Cs2Ge2O3 [I213] by r2SCAN+rVV10 => K0 34 GPa
V6NiBe intermetallic [Pm-3] by r2SCAN meta-GGA => K0 197 GPa
calcium ferrite-type CaAl2O4 by r2SCAN meta-GGA => K0 205 GPa
ordered SnTe0.75Se0.25 [Pm] by r2SCAN+rVV10 => K0 27 GPa
Sc4TiTaMo4C10 [P2/m] by r2SCAN meta-GGA => K0 262 GPa
LiMg2NTe [P4/mmm] by r2SCAN meta-GGA => K0 73 GPa
Ta3Al2 intermetallic [Cmmm] by r2SCAN meta-GGA => K0 176 GPa
BeSi2CN2 [I-4m2] by r2SCAN+rVV10 => K0 240 GPa
CuIn intermetallic [P6/mmm] by r2SCAN+rVV10 => K0 94 GPa
O8Pd6Te [Fm-3m] by r2SCAN+rVV10 => K0 163 GPa
FeCo4Ga [C2/m] by r2SCAN meta-GGA => K0 180 GPa
BaMgBe4 intermetallic [P6/mmm] by DFT (PBEsol) => K0 52 GPa
V4Mn3Al intermetallic [R3m] by r2SCAN meta-GGA => K0 102 GPa
ThTiO4 [I41/amd] by r2SCAN+U => K0 165 GPa
gallium(III) nitride [R3m] by r2SCAN meta-GGA => K0 197 GPa; vs experiment: GaN (wurtzite, P63mc): bulk modulus = 195 GPa
calcium tungsten nitride Ca3WN3 [Cmcm] by r2SCAN meta-GGA => K0 87 GPa
CoNi2 intermetallic [Cmcm] by r2SCAN meta-GGA => K0 223 GPa
Ge3SiH4 [P3m1] by r2SCAN+rVV10 => K0 24 GPa
LiHf2N3 [Immm] by r2SCAN meta-GGA => K0 200 GPa
lithium indium sulfide LiIn2S4 [Fd-3m] by DFT-LDA => K0 56 GPa
AsCaCo6Hf6PtSb7Ti [R3m] by r2SCAN meta-GGA => K0 125 GPa
calcium bismuth tantalate [C2/m] by r2SCAN+rVV10 => K0 90 GPa
tantalum osmium carbide Ta2OsC3 [P-62m] by r2SCAN meta-GGA => K0 302 GPa
Cu2HgSSnTe3 [Cm] by r2SCAN+rVV10 => K0 56 GPa
AlBa3GeLaO8 [Pc] by r2SCAN meta-GGA => K0 82 GPa
zinc tungsten oxide Zn2W3O8 [P213] by r2SCAN+U => K0 167 GPa
NpO4Pr2Se [R-3m] by r2SCAN+U => K0 129 GPa
Li5AgIn4Al2Te12 [C2] by r2SCAN meta-GGA => K0 30 GPa
CaSb2O4 [C2/m] by r2SCAN meta-GGA => K0 25 GPa
potassium yttrium silver oxide KY2AgO4 [P-3m1] by r2SCAN meta-GGA => K0 98 GPa
delafossite CuTaN2 [R-3m] by r2SCAN meta-GGA => K0 220 GPa
ordered Mg0.5Cd0.5I2 [P-3m1] by r2SCAN+rVV10 => K0 18 GPa